At the r2SCAN shifted to the HSE06 gap level, KCd(CO3)F (P-6c2, no. 188) shows a threshold energy for direct absorption of 1 per micrometer of 5.69 eV, a calculated offset of the absorption onset above the band gap of 0.77 eV, a threshold energy for direct absorption of 10 per micrometer of 6.66 eV, a direct-transition absorption coefficient α(589 nm) of 0.00 per μm and a photovoltaic efficiency limit of a 0.5 μm film from direct optical transitions of 0.0 %.
At the r2SCAN+rVV10 shifted to the HSE06 gap level, C2H3KS3 (P21/c, no. 14) shows a threshold energy for direct absorption of 1 per micrometer of 3.52 eV, a calculated offset of the absorption onset above the band gap of 0.25 eV, a threshold energy for direct absorption of 10 per micrometer of 3.81 eV, a direct-transition absorption coefficient α(589 nm) of 0.00 per μm and a photovoltaic efficiency limit of a 0.5 μm film from direct optical transitions of 1.3 %.
According to r2SCAN+U shifted to the HSE06 gap, MgFe(CO3)2 (P-1, no. 2) has a threshold energy for direct absorption of 1 per micrometer of 4.73 eV, a calculated offset of the absorption onset above the band gap of 0.72 eV, a threshold energy for direct absorption of 10 per micrometer of 6.44 eV, a direct-transition absorption coefficient α(589 nm) of 0.00 per μm and a photovoltaic efficiency limit of a 0.5 μm film from direct optical transitions of 0.0 %.
At the r2SCAN+rVV10 shifted to the HSE06 gap level, PdGa2Br6Cl2 (C2/m, no. 12) shows a threshold energy for direct absorption of 1 per micrometer of 2.90 eV, a calculated offset of the absorption onset above the band gap of 0.10 eV, a threshold energy for direct absorption of 10 per micrometer of 3.48 eV, a direct-transition absorption coefficient α(589 nm) of 0.00 per μm and a photovoltaic efficiency limit of a 0.5 μm film from direct optical transitions of 5.2 %.
According to r2SCAN+rVV10 shifted to the HSE06 gap, HgH4TeO6 (Pna21, no. 33) has a threshold energy for direct absorption of 1 per micrometer of 4.54 eV, a calculated offset of the absorption onset above the band gap of 0.53 eV, a threshold energy for direct absorption of 10 per micrometer of 5.53 eV, a direct-transition absorption coefficient α(589 nm) of 0.00 per μm and a photovoltaic efficiency limit of a 0.5 μm film from direct optical transitions of 0.0 %.
According to r2SCAN+rVV10 shifted to the HSE06 gap, RbNbOCl4 (C2, no. 5) has a threshold energy for direct absorption of 1 per micrometer of 3.81 eV, a calculated offset of the absorption onset above the band gap of 0.08 eV, a threshold energy for direct absorption of 10 per micrometer of 3.91 eV, a direct-transition absorption coefficient α(589 nm) of 0.00 per μm and a photovoltaic efficiency limit of a 0.5 μm film from direct optical transitions of 0.3 %.
At the r2SCAN shifted to the HSE06 gap level, Ca2SeF2 (I4/mmm) shows a threshold energy for direct absorption of 1 per micrometer of 4.10 eV, a calculated offset of the absorption onset above the band gap of 0.43 eV, a threshold energy for direct absorption of 10 per micrometer of 4.37 eV, a direct-transition absorption coefficient α(589 nm) of 0.00 per μm and a photovoltaic efficiency limit of a 0.5 μm film from direct optical transitions of 0.0 %.
According to r2SCAN+rVV10 shifted to the HSE06 gap, C19H18O3 (P-1, no. 2) has a threshold energy for direct absorption of 1 per micrometer of 4.06 eV, a calculated offset of the absorption onset above the band gap of 0.03 eV, a threshold energy for direct absorption of 10 per micrometer of 4.07 eV, a direct-transition absorption coefficient α(589 nm) of 0.00 per μm and a photovoltaic efficiency limit of a 0.5 μm film from direct optical transitions of 0.0 %.